Simulation summary

According to MS2, cadmium metasilicate (space group R-3) (under 2 GPa pressure) (remark: doubtful: it includes the strain energy of another functional's geometry) has a relative enthalpy ΔH vs. the Pmn21 polymorph of -165.3 meV/atom.